crystal & case & functional & remark & shortest bond length O-La [Å] & longest bond length O-La [Å] \\
\hline
(0001) face of hexagonal-phase La$_2$O$_3$ after hydroxylation, with OH at an areal density of 10.0 nm⁻² & surface O atom (bonded to 5 La; 3.3 Å below the adsorbate-free surface's top heavy atom) beside the adsorbed product of the step O-Zr(NEtMe)3* + H2O → O-Zr(NEtMe)2(OH)* + HNEtMe (earlier: Zr(NEtMe)4 binds at O-H and loses NEtMe as HNEtMe), adsorbed at an areal density of 0.83/nm² & r2SCAN+rVV10 & one of several forms of this termination; the surface is metastable, as it has a lower form; the product may have lower forms & 2.42 & 2.93 \\